Calculated properties

crystal & system & method & remark & electromechanical coupling kt² [%] \\
\hline
wz-Zn₀.₆₇Mg₀.₃₃O with La and compensating vacancies on 12.5% and 6.25% of the cation lattice sites, respectively & fully relaxed, single Zn₂₃Mg₁₆La₆O₄₈ SQS & r2SCAN & not checked against measurements & 9.7 \\
wz-AlN with Si and compensating vacancies on 12.5% and 4.17% of the cation lattice sites, respectively & fully relaxed, single Al₄₀Si₆N₄₈ SQS & r2SCAN+rVV10 & this method missed its lab check & 6.9 \\
w-AlN:Sc with Sc at 27.1% of cation sites & fully relaxed, single Al₃₅Sc₁₃N₄₈ SQS & PBEsol & the same calculation in r2SCAN+rVV10 missed its lab check & 18.4 \\
w-Al₀.₇₅Sc₀.₂₅N:Gd with Gd at 2.08% of cation sites & fully relaxed, single Al₃₅Sc₁₂GdN₄₈ SQS & r2SCAN+rVV10 & this method missed its lab check & 15.5 \\
w-Al₀.₆₇Sc₀.₃₃N:Y with Y at 8.33% of cation sites & (0001)-oriented film at +1% biaxial strain, single Al₂₈Sc₁₆Y₄N₄₈ special quasirandom structure & PBEsol & the same calculation in r2SCAN+rVV10 missed its lab check & 32.0 \\
wz-AlN with Hf and compensating vacancies on 6.25% and 2.08% of the cation lattice sites, respectively & (0001)-oriented film at +2% biaxial strain, single Al₄₄Hf₃N₄₈ special quasirandom structure & PBEsol & the same calculation in r2SCAN+rVV10 missed its lab check & 19.0 \\
wurtzite GaN with Zn on 16.7% of the cation sites and Ti on 16.7% of the cation sites & stress-free, one quasi-random Ga32Zn8Ti8N48 cell & r2SCAN+rVV10 & not checked against measurements & 2.5 \\
wurtzite GaN co-doped with Mg (12.5% of cation sites) and Ti (12.5% of cation sites) & fully relaxed, single Ga₃₆Mg₆Ti₆N₄₈ SQS & LDA & not checked against measurements & 3.9 \\
wurtzite AlN with Sr on 12.5% of the cation sites and Zr on 12.5% of the cation sites & stress-free, one quasi-random Al36Sr6Zr6N48 cell & r2SCAN & the same calculation in r2SCAN+rVV10 missed its lab check & 5.7 \\
wurtzite AlN co-doped with B (8.33% of cation sites) and Lu (8.33% of cation sites) & fully relaxed, single Al₄₀B₄Lu₄N₄₈ SQS & LDA & the same calculation in r2SCAN+rVV10 missed its lab check & 8.8 \\
wurtzite GaN co-doped with Ca (16.7% of cation sites) and Hf (16.7% of cation sites) & (0001)-oriented film at 0% biaxial strain, single Ga₃₂Ca₈Hf₈N₄₈ special quasirandom structure & r2SCAN & not checked against measurements & 5.9 \\
wurtzite GaN co-doped with Mg (16.7% of cation sites) and Nb (8.33% of cation sites) & fully relaxed, single Ga₃₆Mg₈Nb₄N₄₈ SQS & PBEsol & not checked against measurements & 3.3 \\